Calculations on Se on F's site in α-AlF3 (space group R-3c) with r2SCAN with HSE06 band edges (remark: this method missed its lab check on levels) yield a zero-phonon line (ZPL) for hole capture at q = -1 of 6.80 eV, a Franck–Condon relaxation energy on hole trapping by the -1 charge state of 1.45 eV, a mean phonon energy E_ph for capture of a hole by the -1 charge state of 67 meV, a lower limit of the Huang-Rhys parameter for hole capture at q = -1 of 21.8, a ΔE_b (classical, nonradiative hole capture, q = -1) of 4.93 eV and a photoluminescence linewidth at 300 K for recombination of a valence-band hole with the defect in charge state -1 of 0.79 eV. With r2SCAN+rVV10 with HSE06 band edges, we obtain for a Pt interstitial defect (Pt_i) in triclinic ordered GeSe0.25S0.75 (space group P-1) (ordered phase of the alloy) (remark: a lower state may be missing) a ZPL position for electron capture by a center of charge +2 of 1.08 eV, a structural relaxation energy after a defect of charge +2 captures an electron of 0.62 eV and an emission linewidth at 300 K for electron capture by the +2 charge state of 0.43 eV. Calculations on Al-site Re (ReAl) in luzonite Ga0.75Al0.25As (ordered phase of the alloy) with HSE06 yield a ZPL position for electron capture by a center of charge +1 of 1.30 eV, a structural relaxation energy after a defect of charge +1 captures an electron of 0.07 eV, a luminescence peak if a centre of charge +1 captures an electron radiatively of 1.22 eV and an emission linewidth at 300 K for electron capture by the +1 charge state of 0.14 eV. Calculations on O-site S (SO) in corundum-type gallium(III) oxide with r2SCAN with HSE06 band edges (remark: an unsure finite-size correction) yield a ZPL position for electron capture by a center of charge +5 of 3.12 eV, a structural relaxation energy after a defect of charge +5 captures an electron of 1.18 eV, a mean phonon energy ħω for electron capture at q = +5 of 72 meV, a classical CC-diagram barrier to nonradiative electron trapping by a defect of charge +5 of 0.80 eV and an emission linewidth at 300 K for electron capture by the +5 charge state of 0.73 eV.